{"compound": "TaC (tantalum monocarbide)", "space_group": "P63mc, no. 186", "method": "PBE", "mean density of states in a window of roughly ±0.4 eV centred on E_F [states/eV per atom]": 0.421}
{"compound": "AlB5N3P3", "space_group": "P3m1, no. 156", "method": "r2SCAN+rVV10", "mean density of states in a window of roughly ±0.4 eV centred on E_F [states/eV per atom]": 0.251}
{"compound": "Mo3ReS8", "space_group": "P-6m2, no. 187", "system": "+2.4% (0001) biaxial strain, out-of-plane dimension fixed", "method": "PBE+D3(BJ)", "mean density of states in a window of roughly ±0.4 eV centred on E_F [states/eV per atom]": 0.281, "elastic strain energy [meV per atom]": 12.25, "average of the two in-plane principal stresses (tension taken as positive) [GPa]": 4.476}
{"compound": "AgAuSb", "space_group": "P4/nmm, no. 129", "system": "lattice fixed to that of MnAuSb", "method": "r²SCAN", "mean density of states in a window of roughly ±0.4 eV centred on E_F [states/eV per atom]": 0.327}